Calculated properties

When the loss of H⁺ from [NbOCl2(OH)2(H2O)]⁻ to give [NbOCl2(OH)3]²⁻ in aqueous solution is calculated with DLPNO-CCSD(T)/CBS//B3LYP-D4 plus ωB97M-V/SMD solvation with no outer waters and a literature proton hydration energy (remark: the same calculation in ωB97M-V/SMD missed its lab check; the method's mean absolute error on like measurements is 4.4 log units), the −log K_a at 25 °C is 8.6. We ran ωB97M-V/C-PCM//B3LYP-D4 with no outer waters and a literature proton hydration energy on the aqueous equilibrium [Ni(HSO4)(H2O)5]⁺ ⇌ [Ni(SO4)(H2O)5] + H⁺ (ligand, in any protonation state: sulfate) (remark: the same calculation in ωB97M-V/SMD missed its lab check) and found that its −log K_a at 25 °C is -4.7. We ran r2SCAN-D4/SMD//B3LYP-D4 with no outer waters and a literature proton hydration energy on the aqueous-phase deprotonation step [Ta(HPO4)(OH)3(H2O)2] → [Ta(HPO4)(OH)4(H2O)]⁻ + H⁺ (ligand, in any protonation state: phosphate) (remark: the same calculation in ωB97M-V/SMD missed its lab check; the method's mean absolute error on like measurements is 4.0 log units) and found that its −log K_a at 25 °C is 1.2. We ran LC-ωPBE-D3(BJ)/SMD//B3LYP-D4 with no outer waters and a literature proton hydration energy on the dissociation of CH4S into H⁺ and CH3S⁻ in aqueous solution (ligand, in any protonation state: methanethiolate) (remark: the same calculation in ωB97M-V/SMD missed its lab check; the method's mean absolute error on like measurements is 3.8 log units) and found that its −log K_a at 25 °C is 23.1. We ran ωB97M-V/SMD//B3LYP-D4 with 12 explicit outer waters plus a DLPNO-CCSD(T) correction found without them on the aqueous-phase deprotonation step [Au(OH)3(H2O)] → [Au(OH)4]⁻ + H⁺ (remark: the same calculation in ωB97M-V/SMD missed its lab check; the method's mean absolute error on like measurements is 1.9 log units) and found that its −log K_a at 25 °C is 4.1. We ran r2SCAN-D4/SMD//B3LYP-D4 with no outer waters and a literature proton hydration energy on the aqueous-phase deprotonation step [Sb(C2H3O2)(OH)2(H2O)] → [Sb(C2H3O2)(OH)3]⁻ + H⁺ (ligand, in any protonation state: acetate) (remark: the same calculation in ωB97M-V/SMD missed its lab check; the method's mean absolute error on like measurements is 4.0 log units) and found that its −log K_a at 25 °C is 6.7. When the reaction [VOCl2(H2O)3]⁺(aq) ⇌ [VOCl2(OH)(H2O)2](aq) + H⁺(aq) is calculated with ωB97M-V/SMD//B3LYP-D4 with 12 explicit outer waters (remark: this method missed its lab check; the method's mean absolute error on like measurements is 1.6 log units; a species may have a lower form), the −log K_a at 25 °C is -5.4 and the ΔG°_rxn(25 °C) is -30.8 kJ mol⁻¹. When the dissociation of H2S2O3 into H⁺ and HS2O3⁻ in aqueous solution (ligand, in any protonation state: thiosulfate) is calculated with DLPNO-CCSD(T)/CBS//B3LYP-D4 plus ωB97M-V/SMD solvation with no outer waters and a literature proton hydration energy (remark: the same calculation in ωB97M-V/SMD missed its lab check; the method's mean absolute error on like measurements is 3.2 log units), the −log K_a at 25 °C is -10.1. We ran PBE0-D3(BJ)/SMD//B3LYP-D4 with 12 explicit outer waters on the deprotonation of [TeO(OH)2(H2O)2] in water to give [TeO2(OH)(H2O)]⁻, H2O and H⁺ (remark: the same calculation in ωB97M-V/SMD missed its lab check; the method's mean absolute error on like measurements is 2.2 log units) and found that its −log K_a at 25 °C is 4.6. We ran ωB97M-V/C-PCM//B3LYP-D4 with no outer waters and a literature proton hydration energy on the aqueous equilibrium [Sc(H2O)7]³⁺ ⇌ [Sc(OH)(H2O)5]²⁺ + H2O + H⁺ (remark: the same calculation in ωB97M-V/SMD missed its lab check) and found that its −log K_a at 25 °C is -9.4. We ran r2SCAN-D4/SMD//B3LYP-D4 with no outer waters and a literature proton hydration energy on the aqueous-phase deprotonation step [SnCl2(OH)2(H2O)2] → [SnCl2(OH)3(H2O)]⁻ + H⁺ (remark: the same calculation in ωB97M-V/SMD missed its lab check; the method's mean absolute error on like measurements is 4.0 log units) and found that its −log K_a at 25 °C is 1.5. When the aqueous equilibrium [Al(C2H5NO2)(OH)(H2O)4]²⁺ ⇌ [Al(C2H4NO2)(OH)(H2O)3]⁺ + H2O + H⁺ (ligand, in any protonation state: glycinate) is calculated with PBE0-D3(BJ)/SMD//B3LYP-D4 with 12 explicit outer waters (remark: the same calculation in ωB97M-V/SMD missed its lab check; the method's mean absolute error on like measurements is 2.2 log units), the −log K_a at 25 °C is 0.5. When the dissociation of C6H8O7 into H⁺ and C6H7O7⁻ in aqueous solution (ligand, in any protonation state: citrate) is calculated with ωB97M-V/SMD//B3LYP-D4 with no outer waters and a literature proton hydration energy (remark: this method missed its lab check; the method's mean absolute error on like measurements is 3.0 log units), the −log K_a at 25 °C is 3.1 and the ΔG°_rxn(25 °C) is 17.8 kJ mol⁻¹. We ran PBE0-D3(BJ)/SMD//B3LYP-D4 with 12 explicit outer waters on the aqueous equilibrium [Cr(OH)2(H2O)4]⁺ ⇌ [Cr(OH)3(H2O)3] + H⁺ (remark: the same calculation in ωB97M-V/SMD missed its lab check; the method's mean absolute error on like measurements is 2.2 log units) and found that its −log K_a at 25 °C is 4.7. We ran ωB97M-V/SMD//B3LYP-D4 with 12 explicit outer waters on the solution-phase equilibrium [VO2(C3H4O4)(H2O)3]⁺ ⇄ [VO(C3H2O4)(OH)(H2O)2] + H⁺ + H2O (solvent: water) (ligand, in any protonation state: malonate) (remark: this method missed its lab check; the method's mean absolute error on like measurements is 1.6 log units) and found that its −log K_a at 25 °C is -4.6 and its ΔG°_rxn(25 °C) is -26.0 kJ mol⁻¹. We ran PBE0-D3(BJ)/SMD//B3LYP-D4 with no outer waters and a literature proton hydration energy on the aqueous equilibrium [FeCl3(H2O)2]⁻ ⇌ [FeCl3(OH)]²⁻ + H2O + H⁺ (remark: the same calculation in ωB97M-V/SMD missed its lab check; the method's mean absolute error on like measurements is 4.1 log units) and found that its −log K_a at 25 °C is 11.9. We ran r2SCAN-D4/SMD//B3LYP-D4 with no outer waters and a literature proton hydration energy on the aqueous equilibrium [Cu(HSO4)(H2O)5]⁺ ⇌ [Cu(SO4)(H2O)5] + H⁺ (ligand, in any protonation state: sulfate) (remark: the same calculation in ωB97M-V/SMD missed its lab check; the method's mean absolute error on like measurements is 4.0 log units) and found that its −log K_a at 25 °C is -2.5. When the aqueous equilibrium [MnCl3(H2O)2]⁻ ⇌ [MnCl3(OH)]²⁻ + H2O + H⁺ is calculated with PBE0-D3(BJ)/SMD//B3LYP-D4 with no outer waters and a literature proton hydration energy (remark: the same calculation in ωB97M-V/SMD missed its lab check; the method's mean absolute error on like measurements is 4.1 log units), the −log K_a at 25 °C is 12.7. We ran LC-ωPBE-D3(BJ)/SMD//B3LYP-D4 with no outer waters and a literature proton hydration energy on the aqueous equilibrium [Ru(C6H4O2)(H2O)4]⁺ ⇌ [Ru(C6H4O2)(OH)(H2O)3] + H⁺ (ligand, in any protonation state: catecholate) (remark: the same calculation in ωB97M-V/SMD missed its lab check; the method's mean absolute error on like measurements is 4.1 log units) and found that its −log K_a at 25 °C is 3.1. We ran LC-ωPBE-D3(BJ)/SMD//B3LYP-D4 with no outer waters and a literature proton hydration energy on H⁺ release from [Sn(C3H4N2)(H2O)3]²⁺ yielding [Sn(C3H4N2)(OH)(H2O)]⁺ + H2O in water (ligand, in any protonation state: imidazole) (remark: the same calculation in ωB97M-V/SMD missed its lab check; the method's mean absolute error on like measurements is 4.1 log units) and found that its −log K_a at 25 °C is 0.9. When the aqueous-phase deprotonation step [SnF2(OH)2(H2O)2] → [SnF2(OH)3(H2O)]⁻ + H⁺ is calculated with ωB97M-V/SMD//B3LYP-D4 with no outer waters and a literature proton hydration energy (remark: this method missed its lab check; the method's mean absolute error on like measurements is 4.1 log units), the −log K_a at 25 °C is 1.2 and the ΔG°_rxn(25 °C) is 6.9 kJ mol⁻¹. We ran LC-ωPBE-D3(BJ)/SMD//B3LYP-D4 with no outer waters and a literature proton hydration energy on the aqueous equilibrium [WF6(OH)]⁻ ⇌ [WOF6]²⁻ + H⁺ (remark: the same calculation in ωB97M-V/SMD missed its lab check; the method's mean absolute error on like measurements is 4.1 log units) and found that its −log K_a at 25 °C is -5.8. When the aqueous equilibrium C6H20N4²⁺ ⇌ C6H19N4⁺ + H⁺ (ligand, in any protonation state: triethylenetetramine) is calculated with r2SCAN-D4/SMD//B3LYP-D4 with 12 explicit outer waters (remark: the method's mean absolute error on like measurements is 2.0 log units), the −log K_a at 25 °C is 5.1. We ran DLPNO-CCSD(T)/CBS//B3LYP-D4 plus ωB97M-V/SMD solvation with no outer waters and a literature proton hydration energy on the acid dissociation C3H5O3⁻ ⇌ C3H4O3²⁻ + H⁺ in aqueous solution (ligand, in any protonation state: L-lactate) (remark: the same calculation in ωB97M-V/SMD missed its lab check; the method's mean absolute error on like measurements is 3.2 log units) and found that its −log K_a at 25 °C is 28.3.